formula & symmetry & theory & remark & θ_CW [K] \\
\hline
CrN & No. 109 & r²SCAN & With all its spins parallel, the crystal lies 47 meV per spin above this order in r2SCAN, which is far less than in the model. So its spins don't follow the model, and none of these values can be relied on & -614 \\
Sr3Fe3SbSi2O14 & P321 & r²SCAN+U & - & -95 \\
TiHfMnO₆ & No. 102 & r²SCAN+U & - & -13 \\
Na₄Mn₂P₂O₇F₆ & No. 13 & r²SCAN+U & - & -8.5 \\
V₂OBr₃ & No. 11 & r²SCAN+U+rVV10 & - & -353 \\
RuLaCa₂O₆ & No. 2 & r²SCAN & - & -87 \\
C₂H₈Cl₂CoN₄S₂ & No. 9 & r²SCAN+rVV10 & - & -0.87 \\
NbSiO₄ & No. 141 & r²SCAN & - & -71 \\
Cr₂TlCs₃Br₉ & No. 164 & r²SCAN & - & 275 \\
GdLiP₂S₆ & No. 2 & r²SCAN & - & 1.5 \\
Cs2MnSe2 & Ibam & r²SCAN & - & -533 \\
Ta₂CrO₅N & No. 7 & r²SCAN+U & - & -20 \\